First-principles data

At the PBE level, InSc₅N₆ [Cm] shows a mean electron effective mass of 0.55 m_e.